| compound | case | theory | remark | A_iso(¹¹⁵In) [MHz] | principal ¹¹⁵In hyperfine coupling constant of least magnitude [MHz] | second-strongest principal hyperfine coupling to the indium-115 nucleus [MHz] | principal ¹¹⁵In hyperfine coupling constant of greatest magnitude [MHz] |
|---|---|---|---|---|---|---|---|
| non-crystalline InGaZnO4 | In atom (neighbours O at 2.06, 2.14, 2.16, 2.20 and 2.20 Å; H at 2.17 Å; nearest metal Ga at 2.97 Å; 2.17 Å from the defect) at an O vacancy holding one H (charge 0; as H on metal; the missing O was bonded to 3 In and 1 Zn; nearest metals Zn at 1.8 Å, In at 1.9 Å, In at 2.3 Å, In at 2.3 Å and Ga at 3.5 Å) | r2SCAN | not checked against measurements; a learned potential made the glass; it may ionize in a larger cell; this method's Ga and In couplings were 30 to 70% too small in two measured radicals; the isotropic part lacks core polarization; this form is never the stable one in HSE06 | 235 | 227 | 228 | 249 |
| amorphous indium-zinc oxide (2:1 In:Zn) | In atom (neighbours O at 2.05, 2.08 and 2.13 Å; nearest metal Zn at 3.13 Å; 3.08 Å from the defect) with the most spin in its sphere at an O vacancy holding one H (charge 0; as H on metal; the missing O was bonded to 2 In and 2 Zn; nearest metals Zn at 1.8 Å, Zn at 2.1 Å, In at 2.5 Å, In at 2.8 Å and In at 3.1 Å) | HSE06 on r²SCAN geometries | not checked against measurements; a learned potential made the glass; it may ionize in a larger cell; this method's Ga and In couplings were 30 to 70% too small in two measured radicals; the isotropic part lacks core polarization; this form is never the stable one in HSE06 | 4295 | 4207 | 4209 | 4468 |